DFT results

RPBE on rescaled rev-vdW-DF2 geometries predicts that W in place of one Ir atom 3.5 Å below the Si-terminated IrSi(011) surface (axes b < a < c) (remark: the same calculation in rev-vdW-DF2 missed its lab check on pure metals) has a substitution energy of W for Ir relative to bulk W and bulk Ir of 1.68 eV.

LAK on r2SCAN geometries gives ZnO (P63mc) with Y on 6.25% of the Zn sites (2.6×10²¹ cm⁻³) (periodic array of neutral dopants, at the undoped r2SCAN lattice, no spin-orbit coupling) (remark: the same calculation in HSE06 missed its lab check) a m*_opt ∥ c (undoped host, rigid bands, same n) of 0.567 mₑ and an optical mass tensor component normal to c for undoped host bands rigidly filled to the same electron density of 0.586 mₑ.

r2SCAN+rVV10//rev-vdW-DF2 gives AlH₂(ads) → AlH(ads) + H(ads) on the W(110) surface (remark: this method puts whole depositions too far uphill) a ΔE of reaction with adsorbates at infinite separation of -0.24 eV.

r2SCAN with a full core hole gives an O atom (neighbours Ga at 1.85 Å (which has 4 O), Zn at 2.11 Å (4 O), Zn at 2.14 Å (4 O), In at 2.17 Å (6 O)) in amorphous InGaZnO₄ (a-InGaZnO₄) (melt-quench model no. 2, without defects, 1 eV smearing, energy calibration from the experimental ZnO peak position) (remark: such values missed their lab check; a learned potential made the glass) a rising-edge energy at 0.25 Mb in the O K-edge absorption spectrum of 532.64 eV, an O K-edge XAS intensity-weighted average energy (IWAE, 528–548 eV) of 538.15 eV, an energy of the 1st of 2 peaks in the oxygen K-edge X-ray absorption spectrum of 534.4 eV and a photon energy of O K-edge absorption peak 2 of 2 of 538.0 eV.

r2SCAN+rVV10 predicts that the reaction Si-O + H2O → Si-OH + H-O of one molecule with one Si-O bond in non-crystalline Hf₂Si₂O₅N₂ (in the reaction product of one representative 1.59 Å bond between the attacked Si, bound to 4 O, and the leaving O, bridging 1 Si and 1 Hf at 129°) (remark: a learned potential made the glass; other bonds change too; the attacked bond doesn't fully break) has a net atomic charge on the attacked Si (Bader) of 3.25 e, a partial charge (Bader) on the leaving O of -1.40 e, a Bader effective charge of the O atom originating from the molecule of -1.45 e and a net Bader charge on the transferring H of 0.64 e.

r2SCAN+rVV10//rev-vdW-DF2 predicts that ring fragment cyclo[C(CH(CH)(CH₂))CCHC(CH₃)(O)CCH] adsorbed on the Ru(101̄5) facet (remark: the same calculation in rev-vdW-DF2 missed its lab check) has a formation energy referenced to gas-phase CH₄, H₂O and H₂ of 9.68 eV.

LAK ΔSCF on r2SCAN geometries predicts that an O atom (neighbours Ga at 1.92 Å (which has 5 O), In at 2.05 Å (5 O), In at 2.12 Å (6 O)) in amorphous indium gallium zinc oxide with an atomic ratio of In:Ga:Zn = 2:2:1 (defect-free, melt-quenched sample 4) (remark: not checked against measurements; a learned potential made the glass) has a ΔE_B(O 1s) with respect to the pristine-film O average of -0.56 eV.

ωB97X-D3(BJ) predicts that gaseous SiH3(nPr)⁺ (doublet, cation of: propylsilane) has a zero point energy (ZPE) of 3.149 eV.